Simulation summary

When Cu17Y2 in #166 is calculated with r2SCAN, the density ρ is 8.20 g cm⁻³, the E_coh is 4.03 eV per atom and the density of states at the Fermi level is 0.441 per eV per atom.

We ran r²SCAN+U on Li4Ni3Mn5O16 in P2/m and found that its B0 is 137 GPa.

We ran G₀W₀@r²SCAN on Ni7Ta in #139 and found that its G0W0 electron lifetime at 2 eV is 6.2 fs, its λ_IMFP of electrons at an energy of 2 eV (G0W0) is 2.0 nm, its λ_IMFP of electrons at an energy of 5 eV (G0W0) is 1.1 nm, its G0W0 quasiparticle lifetime of holes 2 eV below the Fermi level is 2.2 fs and its G0W0 hole inelastic mean free path at 2 eV is 0.4 nm.

We ran linear response in r²SCAN on Ba4CaMg3 in Pmmm and found that its λep is 0.41.

We ran AMSET without the carriers' screening of phonons (r²SCAN's bands fitted to HSE06's, with spin-orbit coupling) on ordered W0.875Mo0.125Se2 in #187 and found that its p-type carrier mobility at 300 K computed with AMSET is 1047 cm² V⁻¹ s⁻¹, its peak thermoelectric power factor (PF) for holes calculated with AMSET at 300 K is 33.6 μW/(cm K²), its p-type Seebeck coefficient S (10¹⁹ cm⁻³, 300 K, AMSET) is 357 μV K⁻¹, its peak p-type ZT at 300 K with an assumed lattice thermal conductivity is 0.72, its hole mobility μh at 300 K along the second-highest-mobility axis (AMSET) is 1381 cm² V⁻¹ s⁻¹ and its Fröhlich scattering fraction for holes in the impurity-free crystal at 300 K is 65 %.

We ran harmonic phonons in HSE06 (as a correction to r²SCAN's) on monoclinic Lu2O3 in #12 and found that its first moment of the normalized HSE06 phonon DOS is 306 cm^-1, its HSE06 zero-point energy is 56.9 meV atom⁻¹, its phonon ω_min over cell-doubling q (HSE06, < 0 if imaginary) is 39 cm^-1, its highest phonon wavenumber from the HSE06 hybrid functional is 648 cm^-1, its HSE06-calculated single-axis √⟨u²⟩ of O at T = 0 K is 0.0547 angstrom and its O mean force constant ⟨F⟩ from HSE06 is 179 N/m.

When Zn3Y2 in #71 is calculated with r2SCAN, the formation energy per atom is -0.35 eV per atom.

When AlPd2Y in #194 is calculated with r2SCAN, the electrical resistivity of a square nanowire 8 nm wide at 300 K (r2SCAN, with any SOC correction) is 24.3 μΩ·cm, the Drude relaxation time at 300 K (r2SCAN, with any spin-orbit correction) is 11.1 fs, the ρph(77 K) from Ziman's formula (r2SCAN, with any SOC correction) is 2.74 μΩ·cm, the unscreened free-carrier plasma energy (r2SCAN meta-GGA, any SOC correction included) is 5.17 eV, the r2SCAN phonon-limited temperature coefficient of resistivity α at 300 K with any correction for spin-orbit coupling is 0.360 % per K and the ρ_max/ρ_min over directions (r2SCAN, SOC-corrected where applicable) is 1.71.

We ran r²SCAN+rVV10 on TiGeSb in #129 and found that its density ρ is 7.20 g cm⁻³, its energy above the convex hull of competing phases is -23 meV atom⁻¹, its E_coh is 4.41 eV per atom and its density of states at the Fermi level is 0.40 per eV per atom.

When MnZrSi2 in #71 is calculated with r2SCAN, the shear modulus μ is 111 GPa and the modulus of elasticity in tension is 262 GPa.

When ordered GaSb0.5P0.5 in #160 is calculated with r2SCAN, the volume is 24.4 Å³ per atom.

We ran HSE06 on BaYCuS3 in Cmcm and found that its κL along the highest-κL direction (BTE, HSE06, 300 K) is 3.59 W/(m K).

We ran full matrix elements in PBEsol, on HSE06's bands on GdFeO3-type AlErO3 and found that its electron mobility calculated with full electron–phonon matrix elements is 11 cm² V⁻¹ s⁻¹.

We ran r2SCAN on the (103) surface of Mo7Ti in #123 and found that its E_surf is 3.30 J/m2.

When Ca2Ge3O8 in C2/m is calculated with r²SCAN+U, the BTE-calculated LTC along the a axis at 300 K using r2SCAN+U is 7.45 W/(m K), the r2SCAN+U phonon thermal conductivity in the b direction at 300 K from the Boltzmann transport equation is 6.05 W/(m K), the κph ∥ c (300 K, BTE, r2SCAN with Hubbard U) is 10.04 W/(m K), the lattice thermal conductivity along the most conductive direction at 300 K (BTE, r2SCAN+U) is 10.10 W/(m K), the phonon mean free path at 50% cumulative lattice thermal conductivity at 300 K (BTE, r2SCAN+U) is 43.0 nm and the average κL at 300 K without isotope scattering (r2SCAN+U, phonon BTE) is 7.70 W/(m K).

When TiNi6Cu in P4/mmm is calculated with r²SCAN, with independent particles, the film k at 193 nm is 1.87 and the n_film(193 nm) is 1.07.

We ran r2SCAN on the (101) surface of GaPd2Pr in #62 and found that its E_surf is 1.12 J/m2.

When BeSiAsP in #9 is calculated with the Bethe-Salpeter equation for an X-ray absorption spectrum (on r²SCAN's bands), the σ_abs at the first Be K-edge XAS peak (BSE) is 4.80 Mb.

When Th2Ge in #140 is calculated with r2SCAN, the shear modulus μ is 43 GPa and the modulus of elasticity in tension is 111 GPa.

We ran strained cells' levels (r²SCAN, without spin-orbit coupling) on As2Se2S in #12 and found that its valence-band deformation potential is 2.3 eV.

When InTi3N2 in P63/mmc is calculated with r2SCAN, the ρ0λ is 17.3 10⁻¹⁶ Ω m², the product of bulk resistivity and mean free path along the most favourable axis is 15.7 10⁻¹⁶ Ω m², the highest ρλ among the transport axes is 22.0 10⁻¹⁶ Ω m² and the degree of current spin polarization (negative when minority-spin dominated) is 0.00 %.

When Mg3CdTe4 in P-43m is calculated with Boltzmann equation in r²SCAN+rVV10, the relative coherence contribution to the lattice thermal conductivity at 300 K (BTE, r2SCAN) is 1.46 %, the max/min LTC anisotropy at 300 K (DFT-r2SCAN + BTE) is 1.00, the lowest directional κL at 300 K (r2SCAN+vdW) is 6.62 W/(m K), the mean fractional phonon linewidth at T = 300 K from r²SCAN Boltzmann transport calculations is 1.07 % and the average lattice thermal conductivity at 300 K from the Boltzmann transport equation with r2SCAN is 6.62 W/(m K).

We ran r²SCAN+rVV10, harmonic on Zn2Ni4Y3 in #38 and found that its RMS displacement of Zn along one axis at 298 K (r2SCAN) is 0.096 angstrom.

We ran r2SCAN on VCrCuS4 in #74 and found that its imaginary part of the interband dielectric function averaged over 800–2500 nm is 11.7, its average C_abs/V of a small sphere in water (λ = 700–1350 nm) is 8.87 μm² per μm³ and its average C_abs/V of a small sphere in water (λ = 400–700 nm) is 10.4 μm² per μm³.